Computed values

Task: estimate the r²SCAN ΔSCF on r²SCAN+rVV10 geometries result for a Si atom (in H6NSi3; bonded to 2 H and N, and to N of the surface; Si-N 1.76 Å, Si-surface N 1.78 Å; one of 2 alike) of reacted trisilylamine (split into H6NSi3 (on N and Si) and 3 × H (on Si)) on pristine β-Si3N4(0001) (areal coverage of 0.67 per square nanometer) (remark: not checked against measurements; the surface is metastable, as it has a lower form; other products may be lower).
Answer: Si 2p3/2 BE shift from the gas-phase SiH3(NSi2H6) value for Si with bonds to 3 H and N 0.28 eV, Si 2p3/2 initial-state shift with respect to Si bound to 3 H and N in the gas-phase SiH3(NSi2H6) molecule 1.68 eV and final-state (screening) contribution to the Si 2p3/2 core-level shift relative to Si bonded to 3 H and N in gaseous SiH3(NSi2H6) -1.40 eV

Q: What does r²SCAN ΔSCF on r²SCAN+rVV10 geometries give for a Si atom (in ClH2Si; bonded to 2 H and Cl, and to O of the surface) of reacted SiH2Cl2 (split into ClH2Si (on La and O) and Cl (on La)) on unfunctionalized (0001) face of hexagonal La2O3 (areal coverage of 0.83 per square nanometer) (remark: not checked against measurements; other products may be lower; a little less sure, as it converged slowly)?
A: The Si 2p3/2 core-level shift relative to Si bonded to 2 H and 2 Cl in gas-phase SiH2Cl2 is -2.38 eV and the final-state term of ΔE_B(Si 2p3/2) relative to Si coordinated to 2 H and 2 Cl in gaseous SiH2Cl2 is -1.17 eV.